DFT results

[DFT (r2SCAN)] cubic Ba-Ca-Rh compound BaCaRh4 in No. 216: Vzz at the Ba nucleus = 0.00 ×10²¹ V/m², Vzz at the Ca nucleus = 0.00 ×10²¹ V/m², Vzz at the Rh nucleus = -3.36 ×10²¹ V/m², Rh-site field-gradient asymmetry parameter = 0.00
[DFT (r2SCAN)] Ba6Zn2N in P21/c: Vzz at the N nucleus = -0.64 ×10²¹ V/m², N-site field-gradient asymmetry parameter = 0.16, magnitude of CQ(N) = 0.318 MHz, highest zero-field quadrupole resonance frequency of the N nuclei = 0.251 MHz
[DFT (r2SCAN)] rhombohedral K7SrBi2B15O30 in No. 155: Vzz at the Sr nucleus = -12.9 ×10²¹ V/m², Sr-site field-gradient asymmetry parameter = 0.00, magnitude of CQ(Sr) = 95.5 MHz, highest zero-field quadrupole resonance frequency of the Sr nuclei = 15.9 MHz, Vzz at the Bi nucleus = -2.88 ×10²¹ V/m², Bi-site field-gradient asymmetry parameter = 0.00
[DFT (r2SCAN)] orthorhombic Hf-Bi compound Hf5Bi in No. 65: Vzz at the Bi nucleus = 9.55 ×10²¹ V/m², Bi-site field-gradient asymmetry parameter = 0.15, magnitude of CQ(Bi) = 97.4 MHz, highest zero-field quadrupole resonance frequency of the Bi nuclei = 16.2 MHz
[DFT (r2SCAN)] tetragonal La2CoRuSi2 (lanthanum cobalt ruthenium silicide) in No. 115: Vzz at the La nucleus = 1.23 ×10²¹ V/m², La-site field-gradient asymmetry parameter = 0.20, magnitude of CQ(La) = 6.14 MHz, highest zero-field quadrupole resonance frequency of the La nuclei = 1.31 MHz, Vzz at the Co nucleus = -5.26 ×10²¹ V/m², Co-site field-gradient asymmetry parameter = 0.00
[DFT (r2SCAN)] monoclinic Ga-Al-Bi compound GaAlBi in No. 11: Vzz at the Ga nucleus = 5.65 ×10²¹ V/m², Ga-site field-gradient asymmetry parameter = 0.24, magnitude of CQ(Ga) = 23.4 MHz, highest zero-field quadrupole resonance frequency of the Ga nuclei = 11.8 MHz, Vzz at the Al nucleus = 1.48 ×10²¹ V/m², Al-site field-gradient asymmetry parameter = 0.02
[DFT (r2SCAN)] Ba2MgPt4Ge3 in P-4m2: Vzz at the Ba nucleus = -4.16 ×10²¹ V/m², Ba-site field-gradient asymmetry parameter = 0.06, magnitude of CQ(Ba) = 23.7 MHz, highest zero-field quadrupole resonance frequency of the Ba nuclei = 11.9 MHz, Vzz at the Mg nucleus = 1.05 ×10²¹ V/m², Mg-site field-gradient asymmetry parameter = 0.00
[DFT (r2SCAN)] LuPO4 in I41/a: Vzz at the O nucleus = 10.1 ×10²¹ V/m², O-site field-gradient asymmetry parameter = 0.46, magnitude of CQ(O) = 6.27 MHz, highest zero-field quadrupole resonance frequency of the O nuclei = 1.81 MHz